Calculated properties

Formula; Space group; Case; Theory; Remark; Result
ceria (CeO₂); -; Cu in an interstitial position; r2SCAN with HSE06 band edges; "a lower state may be missing; a further charge may be stable"; "highest stable charge 3 e; lowest stable charge 0.00 e"
Al_6/hydroxylated α-Al₂O₃(0001) with 15.3 μ-OH per nm²; -; unreacted with the surface; r2SCAN+rVV10; "this method missed its lab check; rests on an intact structure that is metastable against reacting with the surface; the flat form isn't level"; energy of the heaped or upright form less the flat-lying form -1.58 eV
SiGe (F-43m) at a substitutional Bi doping level of 3.7×10²⁰ cm⁻³ (Ge-site dopant fraction x = 1.56%); -; ordered alloy, periodic array of neutral dopants, at the undoped r2SCAN lattice, no spin-orbit coupling; TASK on r2SCAN geometries; not checked against measurements; Fermi level above the conduction band edge (undoped host with as many electrons in jellium) 0.148 eV
a-InGaZnO (In:Ga:Zn = 3:2:1); -; O atom (bonded to 2 Ga and 1 Zn at 1.83 to 1.94 Å), defect-free, quenched sample 2; r2SCAN with semicore states; "such values missed their lab check; a learned potential made the glass"; quadrupole coupling C_Q of ¹⁷O 4.65 MHz
β-silicon nitride; -; Fe in an interstitial position, charge 0, spin 1, about S6 symmetry, nucleus: N with 3 Si at 1.73 Å, 3.3 Å from the atom with the most spin, mean of 6 alike; HSE06; -; "isotropic ¹⁴N hyperfine coupling a -2.04 MHz; axial ¹⁴N hyperfine coupling b (A∥ = a + 2b) 0.10 MHz; quadrupole coupling eQVzz/h of ¹⁴N -2.38 MHz; field-gradient asymmetry η 0.10; net spin on the atom (in its Voronoi cell) -0.016 electrons; net s spin on the atom (in its PAW sphere) -0.001 electrons"
monoclinic hafnium oxide; -; Sn incorporated on the Hf sublattice next to N incorporated on the O sublattice, charge -1, on the O site with 4 Hf at 2.14 to 2.25 Å, atom: N with 1 Sn at 2.06 Å, 3 Hf at 2.15 to 2.21 Å and 1 O at 2.57 Å, part of the defect; PBEsol ΔSCF on r2SCAN geometries; such values missed their lab check; core-level N 1s binding-energy shift (relative to N on O's site at charge -1) 0.34 eV
4H-SiC(0001) with single-bilayer steps and hydrogen passivation everywhere but the reaction site; -; "reaction SiH3* + H* → SiH2* + H2(g) (elimination from an adsorbed fragment; the group's H leaves with the other site's H, and its Si atom bonds to that site) at two neighbouring atoms of a step's edge (C-SiH3 and C-H), 2.62 nm² cell"; HSE06-D3(BJ)//r2SCAN+rVV10; not checked against measurements; "reaction energy (to the separated products) 2.47 eV; reaction energy (to the adsorbed products, before desorption) 2.40 eV; desorption energy of the gaseous product 0.07 eV"
WCl₅ adsorbed on the W(110) surface; -; -; optB88-vdW//rev-vdW-DF2; "the same calculation in rev-vdW-DF2 missed its lab check on binding energies; some starts fell apart, so it may be short-lived"; "harmonic free energy of adsorption at 10 Pa (200 °C) -4.10 eV; harmonic free energy of adsorption at 10 Pa (300 °C) -3.81 eV; harmonic free energy of adsorption at 10 Pa (400 °C) -3.52 eV"
second intermediate in the aqueous oxidation of the In-Sb bond of InCl2(H2O)-SbH2 (a cluster model of InSb) by H2O2; -; "3 further explicit waters, etchant at 1 mol/L, multistep oxidation; at this point: with the bond whole and no new group other than water on the metal after the oxidant has split"; ωB97M-V/SMD//B3LYP-D4; -; "In-Sb Wiberg bond order (bond to the leaving group) 0.43; intrinsic atomic orbital charge on the central In 1.20 e; intrinsic atomic orbital charge on the leaving Sb 0.96 e"
amorphous InGaZnO4 of low density (5.53 g/cm³); -; O atom (bonded to 1 In, 1 Ga and 1 Zn at 1.83 to 2.11 Å) (the higher in coupling of 2 such), defect-free, quenched sample 4; HSE06 on r2SCAN geometries; "such values missed their lab check; a learned potential made the glass"; quadrupole coupling C_Q of ¹⁷O 5.56 MHz
clean (0001) facet of Ru; -; "reaction HfI4 → HfI3* + I* at a full inhibitor layer of butylphosphonic acid (bound by BuPO3H2 → PC4H10O3* + ½ H2; 5.7 per nm²), 1.57 nm² cell"; optB88-vdW//r2SCAN+rVV10; "not checked against measurements; from a constrained structure, not a true saddle; the inhibitors move aside, over an unknown barrier; the reference layer relaxed to a lower form"; "transition-state energy (relative to the separated reactants) 6.14 eV; activation barrier (from the adsorbed state) 6.86 eV; shift of the transition-state energy by the inhibitor (inhibited less uninhibited surface, each at its best site) 10.78 eV"
breakup of surface-bound SiH₂Cl into surface-bound SiHCl and H fragments on (021)-oriented, Si-terminated C49 TiSi₂ (crystal axes chosen so that a < c < b); -; -; RPBE//rev-vdW-DF2; not checked against measurements; reaction energy (each species adsorbed separately) -0.19 eV
clean TiN(100); -; "reaction Ru(PhEt)(Et-chd) → Ru(PhEt)* + Et-chd* (Ru(PhEt)(Et-chd) = (1-ethyl-1,4-cyclohexadiene)(ethylbenzene)ruthenium) at a full inhibitor layer of bis(dimethylamino)dimethylsilane (bound by SiMe2(NMe2)2 → SiC4H12N* + C2H6N*; 1.1 per nm²), less one molecule per cell,, 1.78 nm² cell, gas at 10 Pa"; transition-state theory on rev-vdW-DF2//r2SCAN+rVV10; "not checked against measurements; from a constrained structure, not a true saddle; its electronic state is in doubt; with estimated vibrations"; "Arrhenius activation energy of the reaction from the adsorbed state (250 °C) 0.77 eV; log10 of the rate constant of the reaction from the adsorbed state in s⁻¹ (250 °C) 5.6; log10 of the reverse rate constant in s⁻¹ (250 °C) -2.7; log10 of the reaction probability per collision (250 °C) -3.4"
a-SiOₓ (x = 1.5, Si₄₄O₆₆ model); -; reaction Si-Si + HF → Si-F + H-Si of one molecule with one Si-Si bond, at one 2.34 Å bond picked as typical, with the attacked Si bonded to 2 O and 2 Si, and the leaving Si to 4 Si at angles of 96°, 97° and 104° to the bond, before the molecule comes; r2SCAN+rVV10; the glass is a bond-switching model; "Bader charge of the attacked Si 1.58 e; Bader charge of the leaving Si 0.24 e"
the reaction cyclo[CH2CH2CH2CH2CH2CH2CH2CH]* → cyclo[CH2CH2CH2CH2CH2CH2CHCH]* + H* on Rh(211); -; -; rev-vdW-DF2; this method missed its lab check; activation barrier from the adsorbed reactant 0.03 eV
[CeO(H₂O)₆]2+ in water; -; pentagonal bipyramidal, singlet; ωB97M-V/SMD//B3LYP-D4 with no outer waters; -; "Wiberg bond order from Ce to oxo 2.30; lowest Wiberg bond order from Ce to water 0.31; highest Wiberg bond order from Ce to water 0.32"
tungsten trioxide; No. 14; Cl in an interstitial position; DD-RSH-CAM; -; "distance from the Cl atom to its nearest neighbour, O (charge +3) 1.56 Å; distance from the Cl atom to its nearest neighbour, O (charge +1) 1.64 Å; distance from the Cl atom to its nearest neighbour, W (charge -1) 2.37 Å"
Si(100)-(2×1), with one F on each dimer atom; -; "O atom (in OH; bonded to H, and to Si of the surface; accepting an H bond from O) of reacted H2O2 (split into 2 × OH (on Si)), coverage 0.85 per nm²"; r2SCAN+rVV10; other products may be lower; "bond length O-H 0.96 Å; bond length O-Si (to the surface) 1.65 Å; hydrogen-bond length from H to its acceptor (accepted from O) 1.69 Å; height above the adsorbate-free surface's top heavy atom 0.0 Å"
gas-phase reaction MoCl5(NHtBu) → MoCl5 + NHtBu; -; -; a collision-limit estimate on CCSD(T)//PBE0-D3(BJ); not checked against measurements; "log10 of an upper bound on the high-pressure rate constant in s⁻¹ (200 °C) 2.4; log10 of an upper bound on the high-pressure rate constant in s⁻¹ (300 °C) 5.5; log10 of an upper bound on the high-pressure rate constant in s⁻¹ (400 °C) 7.6"
the second intermediate in the aqueous cleavage of the In-As bond of InCl2(H2O)-AsH2 (a cluster model of InAs) by H3PO4; -; "3 further explicit waters, etchant at 1 mol/L, a path on which the metal first binds the new group; at this point: with the bond whole and a new group other than water on the metal"; ωB97M-V/SMD//B3LYP-D4; -; "In-As Wiberg bond order (bond to the leaving group) 0.55; intrinsic atomic orbital charge on the central In 1.19 e; intrinsic atomic orbital charge on the leaving As 0.32 e"
silanol-terminated SiO₂(101) in the α-cristobalite structure, αOH = 4.9 OH/nm² (single silanols only); -; reaction O-H* + SiMe(OMe)3 → O-SiMe(OMe)2* + MeOH (first ligand exchange), 1.63 nm² cell; r2SCAN+rVV10; -; lower bound on the transition state's imaginary frequency 900 cm-1
gas-phase abstraction from ZrF₄ by SiH₃ to form ZrF₃ and SiH₃F; -; -; transition-state theory with Eckart tunneling on r2SCAN-D4//ωB97X-D3(BJ); not checked against measurements; "log10 of the rate constant in cm³ molecule⁻¹ s⁻¹ (100 °C, high-pressure limit) -17.2; log10 of the rate constant in cm³ molecule⁻¹ s⁻¹ (200 °C, high-pressure limit) -16.2; log10 of the rate constant in cm³ molecule⁻¹ s⁻¹ (300 °C, high-pressure limit) -15.6; log10 of the rate constant in cm³ molecule⁻¹ s⁻¹ (400 °C, high-pressure limit) -15.1"
unpassivated, adsorbate-free Si(001) surface, 2×1; -; "reaction Si2H6(g) → Si2H5* + H* (dissociative adsorption; Si2H5 goes to the Ge atom and H to the Si atom) at neighbouring atoms of two dimers in one row (bare Si and bare Ge), 2.36 nm² cell"; r2SCAN+rVV10; a state with two lone dangling bonds may have a lower, spin-polarized form; "length of the new Si-Ge bond in the product 2.38 Å; length of the new H-Si bond in the product 1.49 Å"
free-standing (100) slab of polar orthorhombic (Pca21) Hf₀.₅Zr₀.₅O₂ with 6 cation layers; -; polar axis c, Hf and Zr in alternate planes, with 1 × (O added as a peroxide) on each face per 26 Å² cell; one-shot HSE06 on r2SCAN+rVV10 orbitals and geometries; "this method missed its lab check; the k-mesh can miss a band edge"; "ionisation energy (from the bulk band edge, polarization's positive face) 8.39 eV; ionisation energy (from the bulk band edge, polarization's negative face) 8.58 eV"